DFT results

## beta-Si3N4, Ge incorporated on the N sublattice, charge +2, spin 1/2, on the N site with 3 Si at a mean 1.73 Å, about C1 symmetry, nucleus: N with 3 Si at 1.70 to 1.75 Å, 2.83 Å from the atom with the most spin
HSE06 results
remark: this charge is never the stable one
isotropic part of the nitrogen-14 hyperfine tensor: 15.4 MHz
axial part b of the ¹⁴N hyperfine interaction (A∥ = a_iso + 2b): 5.64 MHz
CQ(¹⁴N): -1.80 MHz
electric field gradient asymmetry parameter: 0.23
atomic spin population (Voronoi partitioning): 0.101 electrons
net s-electron spin within the atom's projector augmented-wave sphere: 0.006 electrons